- adsorbate-free Ru(0001), surface Ru atom (bonded to 9 Ru, and to In of the adsorbate; level with the adsorbate-free surface's top heavy atom; one of 3 alike) beside reacted InMe3 (split into CH3In (on Ru) and 2 × CH3 (on Ru)), at a coverage of 0.99/nm²: r²SCAN on r²SCAN+rVV10 geometries (remark: other products may be lower) ground-state QTAIM charge of Ru -0.18 e, Ru Bader charge (core-hole state, incl. hole charge) -0.45 e, CLS_max − CLS_min for Ru 3d5/2 over like atoms (initial state) 0.06 eV